DFT results

When hafnium platinum selenide (HfPt2Se6) [C2/m] is calculated with MACE-MPA-0+D3(BJ) (machine-learned potential), the polycrystalline shear modulus in the Voigt-Reuss-Hill approximation is 18.44 GPa and the Young's modulus (Voigt–Reuss–Hill average) is 48.55 GPa. When Hg2TeS [P-4m2] is calculated with LDA, the polycrystalline shear modulus in the Voigt-Reuss-Hill approximation is 11.56 GPa, the Young's modulus (Voigt–Reuss–Hill average) is 32.38 GPa, the enthalpy of mixing ΔH_mix from the F-43m end members HgTe and HgS is 31.91 meV per atom, the VRH Poisson's ratio is 0.401, the polycrystalline longitudinal sound velocity is 2.957 km s⁻¹ and the transverse acoustic velocity v_T in polycrystalline form is 1.202 km s⁻¹. When the Co-Pt-Cu compound CoPtCu [P3m1] is calculated with SevenNet-l3i5 (machine-learned potential), the polycrystalline shear modulus in the Voigt-Reuss-Hill approximation is 68.94 GPa, the Young's modulus (Voigt–Reuss–Hill average) is 190.0 GPa, the c11 is 394.0 GPa, the c12 is 217.2 GPa, the c13 is 188.8 GPa and the c33 is 363.6 GPa. We ran PET-OMAD-S (machine-learned potential) on In3BN4 [P-43m] and found that its polycrystalline shear modulus in the Voigt-Reuss-Hill approximation is 85.62 GPa, its Young's modulus (Voigt–Reuss–Hill average) is 220.0 GPa, its max. Γ phonon freq. (computed cell) is 685.9 cm⁻¹ and its enthalpy of mixing ΔH_mix from the F-43m end members BN and InN is 280.7 meV per atom. When AgP2BiSe6 [P21] is calculated with PET-OMat-S (machine-learned potential), the polycrystalline shear modulus in the Voigt-Reuss-Hill approximation is 6.47 GPa, the Young's modulus (Voigt–Reuss–Hill average) is 16.75 GPa, the max. Γ phonon freq. (computed cell) is 457.9 cm⁻¹, the VRH Poisson's ratio is 0.294, the polycrystalline longitudinal sound velocity is 2.149 km s⁻¹ and the transverse acoustic velocity v_T in polycrystalline form is 1.161 km s⁻¹. When platinum palladium germanide (PtPdGe2) [Pmn21] is calculated with PET-MAD-S 1.6 (machine-learned potential), the polycrystalline shear modulus in the Voigt-Reuss-Hill approximation is 53.68 GPa and the Young's modulus (Voigt–Reuss–Hill average) is 141.6 GPa. When the Au-Cu-Sn compound AuCuSn2 [P-3m1] is calculated with PET-OMat-S (machine-learned potential), the polycrystalline shear modulus in the Voigt-Reuss-Hill approximation is 29.00 GPa, the Young's modulus (Voigt–Reuss–Hill average) is 77.00 GPa, the c11 is 102.8 GPa, the c12 is 56.06 GPa, the c13 is 54.68 GPa and the c33 is 139.6 GPa. We ran r²SCAN on Y4Sb2S3 [P-6m2] (remark: doubtful: differences from other cells or methods may come from unequal k-meshes, smearings or other settings) and found that its polycrystalline shear modulus in the Voigt-Reuss-Hill approximation is 34.10 GPa, its Young's modulus (Voigt–Reuss–Hill average) is 86.99 GPa, its c11 is 106.2 GPa, its c12 is 50.32 GPa, its c13 is 36.60 GPa and its c33 is 121.8 GPa.